Q: What does transition-state theory on optB88-vdW//r2SCAN+rVV10 give for the reaction O-H* + Ru(tmm)(CO)3 → O-Ru(CO)3(tmm·H)* (Ru(tmm)(CO)3 = tricarbonyl(trimethylenemethane)ruthenium) at a full inhibitor layer of 1,2,4-triazole (bound by triazole + OH* → C2H2N3* + H2O; 3.4 per nm²), less one molecule per cell, on amorphous SiO2 with 4.1 OH per nm² (1.45 nm² cell, gas at 10 Pa) (remark: not checked against measurements; one patch of a glass that a learned potential made; the product can fall back, so it assumes a further step that takes 1 s; the slab has a lower form; with estimated vibrations)?
A: The log₁₀ of the net reaction rate per surface site (s⁻¹) at 150 °C, side reactions ignored is -7.9, the log₁₀ of the net reaction rate per surface site (s⁻¹) at 250 °C, side reactions ignored is -8.8 and the log₁₀ of the net reaction rate per surface site (s⁻¹) at 350 °C, side reactions ignored is -9.7.

Q: What does LDA on r2SCAN+rVV10 geometries give for a free-standing HfO2 slab (parent phase: polar orthorhombic Pca21, orientation: (111), cation layers: 3) (top and bottom surfaces each with 4 adsorbed H2O per 45 Å² cell, polar direction c) (remark: not checked against measurements; includes the effect of the field from its faces' net charge)?
A: The slab energy in excess of the bulk crystal and free H2O at 0 K, divided by the total area of both surfaces is -0.668 J/m² and the E_rel w.r.t. monoclinic P21/c bulk and H2O(g) at 0 K is -263.4 meV per cation.

Q: What does DFT (r2SCAN) give for one absorbed water molecule (undissociated or split into a hydroxyl pair) in amorphous InGaZnO4 prepared at a cooling rate of 3 K/ps (at a site beside a void where it rests at charge 0 as two hydroxyls, with O bonded to In at 2.18 Å, In at 2.31 Å, Zn at 2.38 Å, and O bonded to Zn at 2.05 Å, In at 2.12 Å, In at 2.38 Å) (remark: a learned potential made the glass; not checked against measurements, and a related check on crystals missed; one site in one model)?
A: The reaction energy for dissociation of the molecule into two hydroxyls is -0.14 eV.

Q: What does a mean-field microkinetic model on RPBE//rev-vdW-DF2 (worse than guessing on published processes) give for thermal ALD of Rh on Rh(111) from Rh(acac)(CO)2, then Zn(C2H5)2 (doses: 10 Pa for 2 s then 100 Pa for 10 s, with 5 s purges, acac: acetylacetonate) (remark: this model missed its lab check; the model has no sink for the precursor's carbon, so any that stays limits growth; saturation is unsure, as dense layers rebuild the surface; no growth of Rh, with solid C favoured; that may be false, as this functional puts deposition too far uphill)?
A: The net Rh loading per cycle at T = 100 °C is 0.00 atoms/nm², the net Rh loading per cycle at T = 200 °C is 0.00 atoms/nm², the net Rh loading per cycle at T = 300 °C is 0.00 atoms/nm² and the net Rh loading per cycle at T = 400 °C is 0.00 atoms/nm².

Task: estimate the DFT (LDA) result for rutile TiO2–GeO2 with (001) superlattice ordering (2:2 cation layers per repeat, no external stress) (remark: not checked against measurements).
Answer: formation energy from 0.5 rutile TiO2 and 0.5 rutile GeO2 131.1 meV per formula unit

Q: What does DFT (r2SCAN) give for an O atom (bonded to 4 Ga; to 3 Ga without the defect; 3.53 Å from the defect) at an O vacancy (charge +2; the missing O was bonded to 3 Ga; nearest metals Ga at 2.6 Å, Ga at 2.8 Å, Ga at 2.8 Å, Ga at 3.0 Å and Ga at 3.2 Å) in a-Ga2O3 (remark: not checked against measurements; a learned potential made the glass; without the cell's charged background, about 0.2 eV higher per unit of positive charge; with the core hole its sign may differ)?
A: The initial-state chemical shift of the O 1s binding energy from its mean in the defect-free film is -0.13 eV and the O 1s BE shift (initial state only, same atom, defective minus pristine) is 0.12 eV.

Q: What does DFT (r2SCAN) give for an In vacancy near the interface of amorphous Al2O3 on cubic bixbyite In2O3(001) (3.7 Å from interface 1, on the bixbyite In2O3 side) (remark: one site in one model; the same calculation in HSE06 missed its lab check)?
A: The 0/-2 ionization level above the VBM of bixbyite In2O3 is 1.00 eV and the 0/-3 ionization level above the VBM of bixbyite In2O3 is 1.04 eV.

Q: What does transition-state theory on rev-vdW-DF2//r2SCAN+rVV10 give for the reaction [C4H9O3P]H* + Ru(EtCp)2 → [C4H9O3P]Ru(EtCp)* + EtCpH (Ru(EtCp)2 = bis(ethylcyclopentadienyl)ruthenium) at a full inhibitor layer of butylphosphonic acid (bound by BuPO3H2 + H* → PC4H10O3* + H2; 5.1 per nm²) on H-passivated Si(100)-2×1 with each dimer atom bonded to one H (1.18 nm² slab cell, gas phase at 10 Pa) (remark: not checked against measurements; from a constrained structure, not a true saddle; with estimated vibrations)?
A: The log10 k_fwd (k_fwd in s⁻¹, adsorbed reactant) at 250 °C is -54.5.

Task: estimate the LAK on r2SCAN geometries result for an O atom (bonded to 4 In; 3.74 Å from the defect) at interstitial H (charge +1; as a hydroxyl; nearest metals Zn at 2.4 Å, Zn at 2.4 Å, In at 2.6 Å, Zn at 2.8 Å and Zn at 2.9 Å) in non-crystalline In–Ga–Zn oxide with [In]:[Ga]:[Zn] = 3:1:1 (remark: such values missed their lab check; a learned potential made the glass).
Answer: C_Q(¹⁷O) 2.87 MHz

Q: What does rev-vdW-DF2 give for fcc Ni?
A: The nearest-neighbor Ni-Ni distance is 2.473 Å.

Task: estimate the one-shot HSE06 on r2SCAN+rVV10 orbitals and geometries result for a free-standing ZrO2 slab (parent phase: polar orthorhombic Pca21, orientation: (111), cation layers: 3) (top and bottom surfaces each with 4 adsorbed H2O per 46 Å² cell, polar direction c) (remark: not checked against measurements; includes the effect of the field from its faces' net charge).
Answer: slab energy in excess of the bulk crystal and free H2O at 0 K, divided by the total area of both surfaces -0.164 J/m² and E_rel w.r.t. monoclinic P21/c bulk and H2O(g) at 0 K -15.8 meV per cation

Q: What does transition-state theory on r2SCAN+rVV10 give for the reaction MoO2Cl2 → MoO2Cl* + Cl* at a full inhibitor layer of butyl(dimethylamino)dimethylsilane (bound by SiMe2(nBu)(NMe2) → SiC8H20N* + ½ H2; 2.0 per nm²), less one molecule per cell, on clean Mo(110) surface (1.54 nm² slab cell, gas phase at 10 Pa) (remark: not checked against measurements; an upper limit; with estimated vibrations)?
A: The log10 of the reactive uptake coefficient at 400 °C is 0.0.

Q: What does dielectric-dependent range-separated hybrid r2SCAN give for an adsorbed tungsten atom on freestanding single-layer WSe2 (2H phase) under a biaxial tensile strain of 2%?
A: The q at E_F = E_VBM + E_g/2 is 0.00 e, the highest stable charge state is 1 e and the q_min (stable charge states) is -1 e.

Task: estimate the B2GP-PLYP-D3(BJ)//ωB97X-D3(BJ) result for electron-impact dissociative attachment of TiOCl gas forming TiCl and O⁻ (remark: not checked against measurements).
Answer: reaction threshold energy from thermochemistry at 0 K 5.78 eV

Q: What does harmonic transition-state theory on r2SCAN+rVV10//rev-vdW-DF2 give for CH3OH* → CH3O* + H* on Ir(111) (remark: the same calculation in rev-vdW-DF2 missed its lab check on barriers)?
A: The log10 of the forward rate constant in s⁻¹ at 200 °C is 6.2, the log10 of the forward rate constant in s⁻¹ at 300 °C is 7.3, the log10 of the forward rate constant in s⁻¹ at 400 °C is 8.0, the log10 of the reverse reaction rate per site in s⁻¹ at unit coverages and 300 °C is 7.3 and the log10 of the reaction probability per gas-surface collision at 300 °C is -1.7.

Q: What does PBE0-D3(BJ)//ωB97X-D3(BJ) give for the gas-phase dissociative ionization e⁻ + RhCp(thf) → Rh(thf)⁺ + Cp + 2 e⁻ (thf: tetrahydrofuran) (remark: not checked against measurements)?
A: The reaction threshold energy from thermochemistry at 0 K is 9.21 eV.

Task: estimate the PBE0-D3(BJ) result for gaseous NbF4(NHMe).
Answer: dipole moment of the molecule, μ 3.02 D, HOMO level -8.24 eV, theoretical H-L gap 5.33 eV, zero-point vibrational correction 166.3 kJ mol⁻¹, standard entropy S° at 298 K 402 J/(mol K) and wavenumber of the strongest IR-active mode in the harmonic approximation 679 cm⁻¹

Q: What does LDA on r2SCAN+rVV10 geometries give for an MFM capacitor at V = 0 (film: Pca21 HfO2 (001), both electrodes: Mo (110)) (abrupt single-domain model, 6 cation planes across the film, bcc Mo lattice-matched to the film by strain, cubic fluorite as the polarization reference) (remark: the same calculation in r2SCAN+rVV10 missed its lab check; the film is so thin that its interfaces distort its middle; includes any change in the interface's bonding)?
A: The n-type Schottky barrier for P away from the electrode relative to P toward it is -0.19 eV.

Q: What does ωB97M-V//ωB97X-D3(BJ) give for the gas-phase dissociative ionization e⁻ + AlH(NMe2)2 → AlH(NMe2) + NMe2⁺ + 2 e⁻ (remark: not checked against measurements; a ground state's spin is unsure; the ion is taken intact, though it has a lower isomer)?
A: The reaction threshold energy from thermochemistry at 0 K is 12.81 eV.

Task: estimate the hybrid DFT (HSE06) result for an interface-adjacent As vacancy in the Al2O3/In0.5Ga0.5As(001) heterostructure with a cation-terminated In0.5Ga0.5As surface (site bound to 2 Ga and 2 In in In0.5Ga0.5As, 7.9 Å from interface 2, where its lower cation-terminated (001) face meets Al2O3) (remark: one site in one model; includes a wider rearrangement of the stack; this method missed its lab check).
Answer: effective correlation energy U_eff at charge state -1 0.47 eV

Task: estimate the B2GP-PLYP-D3(BJ)//ωB97X-D3(BJ) result for electron-impact dissociative attachment of WF5(OH) gas forming WF4(OH) and F⁻ (remark: not checked against measurements).
Answer: reaction threshold energy from thermochemistry at 0 K 1.47 eV

Q: What does ωB97M-V//ωB97X-D3(BJ) give for the gas-phase dissociation Ru(chd)(CO)2⁺ → Ru(chd)(CO) + CO⁺ (chd: 1,3-cyclohexadiene) (remark: not checked against measurements)?
A: The 0 K dissociation energy is 9.27 eV.

Q: What does LAK give for orthorhombic Y3Pt2Ga9 [Immm, No. 71] (r2SCAN-optimized geometry with lattice parameters a < b < c)?
A: The ballistic conductance per unit area across the (001) plane is 0.252 ×10¹⁵ S/m², the ballistic conductance per unit area across the (100) plane is 0.430 ×10¹⁵ S/m², the ballistic conductance per unit area across the (010) plane is 0.382 ×10¹⁵ S/m², the ballistic conductance per unit area across the (110) plane is 0.425 ×10¹⁵ S/m², the ballistic conductance per unit area across the (101) plane is 0.414 ×10¹⁵ S/m² and the ballistic conductance per unit area across the (011) plane is 0.357 ×10¹⁵ S/m².

Task: estimate the B2GP-PLYP-D3(BJ)//ωB97X-D3(BJ) result for the gas-phase dissociative ionization e⁻ + SnFI2 → SnI2⁺ (rearranged) + F + 2 e⁻ (remark: not checked against measurements).
Answer: reaction threshold energy from thermochemistry at 0 K 11.71 eV

Task: estimate the r2SCAN-D4//ωB97X-D3(BJ) result for the gas-phase dissociative ionization e⁻ + InCl(NMe3) → In(NMe3)⁺ + Cl + 2 e⁻ (remark: not checked against measurements).
Answer: reaction threshold energy from thermochemistry at 0 K 9.46 eV

Q: What does rev-vdW-DF2 give for a single ruthenium adatom on bare TiN(111) ending in Ti (remark: the program warned about an electronic state)?
A: The minimum adatom–Ti distance in the ground-state adsorption geometry is 2.40 Å, the height h at the preferred adsorption site, above the top atom of the clean surface is 1.78 Å, the QTAIM (Bader) charge at the minimum-energy site is -1.09 e and the magnitude of the adatom's Hirshfeld magnetic moment (spin only) at the lowest-energy site is 0.06 μ_B.

Q: What does r2SCAN+rVV10 give for the band of the twist of NH2 bonded to Hf and Si (one mode per cell) at the reacting site after the step N-H* + Hf(NMe2)4 → N-Hf(NMe2)3* + HNMe2 on β-Si3N4(0001) with NH2 and NH coverages of 6.0 and 6.0 nm⁻² (simulation cell of 1.5 nm²) (remark: the product may have lower forms)?
A: The relative weight of the specified vibration in the band is 49 %.

Task: estimate the harmonic transition-state theory on optB88-vdW//rev-vdW-DF2 result for the reaction CH2NH2* → CH2* + NH2* on Ru(0001) (remark: the same calculation in rev-vdW-DF2 missed its lab check on barriers).
Answer: log10 of the forward rate constant in s⁻¹ at 200 °C 3.2, log10 of the forward rate constant in s⁻¹ at 300 °C 5.2, log10 of the forward rate constant in s⁻¹ at 400 °C 6.6 and log10 of the reverse reaction rate per site in s⁻¹ at unit coverages and 300 °C 0.4

Q: What does B2GP-PLYP-D3(BJ)//ωB97X-D3(BJ) give for Br⁺ fragment ion production via e⁻ + SbHBr → SbH + Br⁺ + 2e⁻ in the gas phase (remark: not checked against measurements)?
A: The reaction threshold energy from thermochemistry at 0 K is 14.28 eV.

Task: estimate the PBEsol ΔSCF on r2SCAN+rVV10 geometries result for a surface Ru atom (bonded to H, 6 Al and 4 Ru; level with the adsorbate-free surface's top heavy atom; one of 2 alike) beside intact adsorbed Al(NMe2)3 on clean (110) surface of RuAl (adsorption density 1.00 nm⁻²) (remark: its lab check passed, but had no case like this).
Answer: XPS chemical shift of Ru 3d5/2 from the substrate component -0.06 eV

Q: What does TASK give for cubic Li2PtIn [F-43m, No. 216] (remark: not checked against measurements)?
A: The ballistic conductance per unit area across the (001) plane is 0.805 ×10¹⁵ S/m², the ballistic conductance per unit area across the (110) plane is 0.767 ×10¹⁵ S/m², the ballistic conductance per unit area across the (111) plane is 0.774 ×10¹⁵ S/m² and the ballistic conductance per area, mean over all planes is 0.780 ×10¹⁵ S/m².

Task: estimate the r2SCAN+rVV10 result for butanethiol adsorbed on clean Ta(110) surface (supercell area of 1.23 nm²).
Answer: molecular ΔE_ads (negative for binding) -2.08 eV